Computed values

We ran BEEF-vdW on Ni4Au3 (I4/mmm, tetragonal) and found that its net magnetization is 0.28 μB/atom.

When a neutral Ti-on-Zr antisite in ZrTiZn4 (F-43m) (24-atom cell) is calculated with r²SCAN+D3(BJ), the electronic density of states near the Fermi level (within about 0.4 eV) is 0.413 states/eV per atom, the spin polarisation in the vicinity of the Fermi level is 2.57 %, the total spin moment ms of the cell is 10.22 μ_B and the max. atomic spin moment ms is 1.391 μ_B.

When a neutral Al vacancy (site 1 of 3) in Ga4Al3N5P2 (Cm) (28-atom cell, from the pure elements) is calculated with r²SCAN+D4 (remark: doubtful: it includes the strain energy of another functional's geometry), the defect formation energy is 4.10 eV.

When MnFe3Ni8 (Fmmm, orthorhombic) is calculated with HSE06, the calculated energy gap is 0.00 eV.

When Pt5Al (P4/mmm, tetragonal) is calculated with LDA+SOC, the electronic density of states near the Fermi level (within about 0.2 eV) is 1.007 states/eV per atom.

When the (11-20) surface of Ti4SiC2S (P-6m2, hexagonal) (slab thickness = 4.6 Å) is calculated with PBEsol, the electronic density of states near the Fermi level (within about 0.2 eV) is 0.534 states/eV per atom.

We ran MVS on the neutral La_{i} defect in La2Pt3AuAl4 (P-4m2, tetragonal) (supercell size: 40 atoms) and found that its electronic density of states near the Fermi level (within about 0.4 eV) is 0.503 states/eV per atom.

When a neutral Li-on-Sb antisite in Rb2Li4SbBi (Pmm2) (32-atom cell) is calculated with PBEsol (remark: doubtful: the moment doesn't fit the electron count, so bands are partly filled on this k-mesh), the total spin moment ms of the cell is 1.751 μ_B and the max. atomic spin moment ms is 0.033 μ_B.

When Y3Ag2PdSi2Ge (Amm2, orthorhombic) is calculated with LDA (remark: doubtful: it includes the strain energy of another functional's geometry), the E_form is -0.80 eV per atom.

When Ni6AgS8 (R-3, rhombohedral) is calculated with r²SCAN+rVV10, the electronic density of states near the Fermi level (within about 0.4 eV) is 0.530 states/eV per atom.

When the Sb_{Mg} defect in B4 MgSe (site fraction 1/24) is calculated with r²SCAN+D3(BJ), the total spin moment ms of the cell is 1 μ_B and the max. atomic spin moment ms is 0.399 μ_B.

When the (11-20) surface of MgCd2S2Te (P3m1, trigonal) (slab thickness = 6.4 Å) is calculated with HSE06, the ionization energy is 6.03 eV.

We ran r2SCAN on La3CuAl3Si2 (P31m, trigonal) and found that its lattice parameter a is 7.234 Å and its cell length c is 4.396 Å.

When the neutral V_{N} defect (next to 1 Si) in HfGe4SiN8 (R3m, rhombohedral) (28-atom cell, μi = μi(pure element)) is calculated with PET-MAD-S 1.6 (machine-learned potential), the defect formation energy is 2.79 eV.

When the (010) surface of LaSeO3F (P2_1/m, monoclinic) (slab thickness = 3.7 Å) is calculated with PBEsol, the surface formation energy is 0.45 J/m^2.

We ran rVV10 on a freestanding sheet of Ni2TeSe3 (R-3m, rhombohedral) (1 monolayer) (remark: doubtful) and found that its electronic density of states near the Fermi level (within about 0.2 eV) is 0.576 states/eV per atom.

We ran PBEsol+D3(BJ) on Al substituting for Si in Sn3Ge8Si (P3m1) (1 in 4) (remark: doubtful: it includes the strain energy of another functional's geometry) and found that its substitution energy E_sub is -0.02 eV.

We ran PBEsol on Hf4ZnSnN2 (P-6m2, hexagonal) and found that its electronic density of states near the Fermi level (within about 0.4 eV) is 0.355 states/eV per atom.

When the neutral V_{Pt} defect (site 1 of 5) in Pt5Ni3Si8 (Pm, monoclinic) (supercell size: 32 atoms) is calculated with PBEsol, the electronic density of states near the Fermi level (within about 0.4 eV) is 0.256 states/eV per atom.

We ran PBEsol on the (010) surface of Ca3Al2Si2 (Immm, orthorhombic) (slab thickness = 11.1 Å) and found that its surface formation energy is 1.00 J/m^2.

When the (100) surface of TiTa5 (P2_1/m, monoclinic) (slab thickness = 10.7 Å) is calculated with r2SCAN, the avg. NN distance rNN is 2.726 Å, the height difference between the highest and lowest nuclei in the film is 9.258 Å and the min. internuclear distance is 2.573 Å.

We ran PBEsol on the (11-20) surface of In3Ga2As2Sb3 (R3m, rhombohedral) (slab thickness = 4.4 Å) and found that its E_vac − E_CBM is 3.77 eV.

We ran N12 on the (100) surface of Hf2Rh2In (P4/mbm, tetragonal) (slab thickness = 3.8 Å) and found that its vacuum work function is 3.94 eV.

When the Mn_{Co} defect (site 2 of 2) in NbWIr3Co3 (Amm2, orthorhombic) (site fraction 1/12) is calculated with HSE06, the electronic density of states near the Fermi level (within about 0.4 eV) is 0.319 states/eV per atom, the spin polarisation in the vicinity of the Fermi level is 24.21 %, the total spin moment ms of the cell is 16.64 μ_B and the max. atomic spin moment ms is 3.839 μ_B.